| compound | space group | case | functional | remark | result |
|---|---|---|---|---|---|
| HfTa2N | P4/nmm | - | r2SCAN | - | DOS near EF (about ±0.2 eV) 0.624 states/eV per atom |
| InB2P2Sb | P3m1 | - | revTPSS | - | DOS near EF (about ±0.2 eV) 0.179 states/eV per atom |
| HfSn2Te6 | P-3m1 | -1% biaxial strain parallel to (0001) | r2SCAN+D3(BJ) | - | DOS near EF (about ±0.2 eV) 0.251 states/eV per atom; ΔE vs. the undeformed cell 1.708 meV/atom; average in-plane stress (σxx + σyy)/2 (tensile > 0) -0.925 GPa |
| Pt2AgAu | P2/m | +2% biaxial strain parallel to (001) | HISS | - | DOS near EF (about ±0.2 eV) 0.332 states/eV per atom; Fermi-surface average of vF 8.601 10⁵ m/s; average in-plane stress (σxx + σyy)/2 (tensile > 0) 5.938 GPa |
| Ti3Cu | Fm-3m | - | r2SCAN-L | doubtful: the cells may be in different spin or electronic states, so their differences needn't come from the stated change | DOS near EF (about ±0.2 eV) 1.297 states/eV per atom; Fermi-surface average of vF 2.242 10⁵ m/s |
| antiperovskite La3InO | Pm-3m | at 1 GPa | HSE06 | - | DOS near EF (about ±0.2 eV) 0.474 states/eV per atom |
| CaRh2C2 | Fddd | - | PBEsol | - | DOS near EF (about ±0.2 eV) 0.448 states/eV per atom; Hill shear modulus 45.93 GPa; Hill-averaged Young's modulus 127.4 GPa; polycrystalline Poisson's ratio ν (Hill average) 0.386; longitudinal wave velocity of the polycrystalline aggregate 6.081 km s⁻¹; isotropic aggregate VS 2.616 km s⁻¹ |
| Mo8NbW | P-1 | - | HSE06 | - | DOS near EF (about ±0.2 eV) 0.408 states/eV per atom |
| Na2NiZnO4 | P2/m | under uniaxial strain of -2.4% in the [100] direction | r2SCAN | - | DOS near EF (about ±0.2 eV) 0.294 states/eV per atom; ΔE vs. the undeformed cell 3.894 meV/atom; uniaxial stress (tension positive) -5.141 GPa |
| Co2N | Pnnm | +1.8% shear strain between [001] and [100] | r2SCAN+rVV10 | - | DOS near EF (about ±0.2 eV) 0.784 states/eV per atom; ΔE vs. the undeformed cell 1.076 meV/atom; τ_shear 2.172 GPa |
| A15 V3Ge | - | uniaxially strained by -1.5% along [001], zero transverse strain | HSE12s | - | DOS near EF (about ±0.2 eV) 0.788 states/eV per atom; ΔE vs. the undeformed cell 0.252 meV/atom; uniaxial stress (tension positive) -3.929 GPa |
| Ti5Ge | Cmmm | - | LDA | - | DOS near EF (about ±0.2 eV) 1.170 states/eV per atom |
| In2Al2NSb3 | P3m1 | - | HSE06 | - | DOS near EF (about ±0.2 eV) 0.105 states/eV per atom |
| Ti2CSi MAX phase | - | (0001) in-plane biaxial strain of +1.5%, no out-of-plane cell relaxation | mBEEF | - | DOS near EF (about ±0.2 eV) 0.387 states/eV per atom; ΔE vs. the undeformed cell 6.541 meV/atom; average in-plane stress (σxx + σyy)/2 (tensile > 0) 5.709 GPa |
| TaPt2SSe5 | P3m1 | at 2 GPa | rVV10 | - | DOS near EF (about ±0.2 eV) 0.325 states/eV per atom |
| PdNiO2 | R-3m | -1% biaxial strain parallel to (0001) | r2SCAN+SOC | - | DOS near EF (about ±0.2 eV) 0.572 states/eV per atom; Fermi-surface average of vF 3.123 10⁵ m/s; ΔE vs. the undeformed cell 2.242 meV/atom; average in-plane stress (σxx + σyy)/2 (tensile > 0) -3.481 GPa |
| BaMgAg | P-6m2 | - | PBEsol | - | DOS near EF (about ±0.2 eV) 0.672 states/eV per atom; Fermi-surface average of vF 5.171 10⁵ m/s; Hill shear modulus 7.94 GPa; Hill-averaged Young's modulus 21.67 GPa; elastic stiffness coefficient c11 43.53 GPa; elastic stiffness coefficient c12 32.83 GPa |
| InGeSb | Cm | - | optB88-vdW | - | DOS near EF (about ±0.2 eV) 0.542 states/eV per atom; Fermi-surface average of vF 10.07 10⁵ m/s |
| Ti3InN | Cmmm | - | HSEsol+SOC | - | DOS near EF (about ±0.2 eV) 0.540 states/eV per atom |
| TiMoReS6 | Cm | at 4.5 GPa | r2SCAN+D3(BJ) | - | DOS near EF (about ±0.2 eV) 0.175 states/eV per atom |
| ordered Hf3Te0.5Se1.5 | Amm2 | +1.5% biaxial strain parallel to (001) | MVS | - | DOS near EF (about ±0.2 eV) 0.306 states/eV per atom |
| AuAg2Sn2Sb | R-3m | - | PBEsol | - | DOS near EF (about ±0.2 eV) 0.490 states/eV per atom; elastic stiffness coefficient c11 94.46 GPa; elastic stiffness coefficient c12 65.63 GPa; elastic stiffness coefficient c13 36.13 GPa; elastic stiffness coefficient c33 168.7 GPa; elastic stiffness coefficient c44 -4.97 GPa |
| SrNi2As2 | I4/mmm | - | PBEsol | - | DOS near EF (about ±0.2 eV) 0.549 states/eV per atom |
| In3BN2P2 | P-4m2 | - | BEEF-vdW | - | DOS near EF (about ±0.2 eV) 0.118 states/eV per atom |